Simulation summary

bare Ru(0001) surface, N atom (in C2H6N; bonded to 2 C, and to 2 Ru of the surface) of reacted Ta(NMe2)5 (split into C8H24N4Ta (on Ru) and C2H6N (on Ru)), at a coverage of 0.99/nm² by r2SCAN ΔSCF on r2SCAN+rVV10 geometries (remark: its lab check passed, but had no case like this; other products may be lower) => core-level N 1s binding energy (from the Fermi level, calibrated to one measured line) 398.52 eV
borosilicate glass with an atomic ratio B:Si = 4:15 (modeled as Si30B8O72), one Ar atom, bottleneck geometry for a single cell: centre to nearest atom of the empty glass 1.94 Å, ring composition 7 Si, 1 B and 8 O, shortest guest–glass separation Ar···O 2.65 Å by transition-state theory on r2SCAN+rVV10 (remark: not checked against measurements; the glass is a bond-switching model; may hold only below about 10^5 Pa; uncertain by an order of magnitude or more; a real film may be far more permeable) => log10 of the permeability in mol/(m s Pa) (that cell's, dilute gas, 25 °C) -36.7